First-principles data

crystal  system  method  remark  free energy of the product complex with respect to the isolated reactants at 25 °C [kJ mol⁻¹]
cleavage of the W–O bond by HF in water for the WO$_{2}$(OH)-OWO$_{2}$OH cluster model of WO$_{3}$  1 M etchant, 3 more waters treated explicitly, bond from the metal to the incoming group forms first  ωB97M-V/C-PCM//B3LYP-D4  this method missed its lab check; includes the metal's uptake of water; the metal may hold too few waters; forms with a further bridge, which can be much lower, were left out  -62.2
cleavage of the Si–O bond in the borosilicate glass model cluster SiF$_{3}$-OB(OH)$_{2}$ by aqueous H$_{3}$PO$_{4}$  3 additional explicit water molecules, 1 M etchant, associative mechanism  ωB97M-V/C-PCM//B3LYP-D4  this method missed its lab check  8.3
the aqueous cleavage of the Si-Si bond of SiH(SiH3)2-SiH3 (a cluster model of silicon) by F⁻  4 further explicit waters, etchant at 1 mol/L, associative path  ωB97M-V/C-PCM//B3LYP-D4  this method missed its lab check  -23.8
cleavage of the Mo–O bond by H$_{2}$SO$_{4}$ in water for the MoO$_{2}$(OH)-OMoO$_{2}$OH cluster model of MoO$_{3}$  3 additional explicit water molecules, 1 M preassociated etchant, incoming ligand binds to the metal first  r2SCAN-D4/SMD//B3LYP-D4  this method missed its lab check; includes the metal's uptake of water; the metal may hold too few waters; forms with a further bridge, which can be much lower, were left out  17.4